With rev-vdW-DF2, we obtain for Ru(cyclo[C(CH2CH2)CHCHCHCH])(dmpd) adsorbed on Ru(10-11) (dmpd: 2,4-dimethylpentadienyl) a shortest bond from adsorbate Ru to surface Ru of 2.31 Å, a shortest bond from adsorbate C to surface Ru of 2.13 Å, a shortest bond from adsorbate H to surface Ru of 1.88 Å, a longest Ru-C bond length within the adsorbate of 2.12 Å, a longest C-H bond length within the adsorbate of 1.17 Å and a longest C-C bond length within the adsorbate of 1.53 Å.